Simulation summary

[r2SCAN+rVV10] ScSbO4 [P2/c], (11-1) surface: semilocal IP = 7.90 eV, electron affinity (semilocal DFT) = 4.22 eV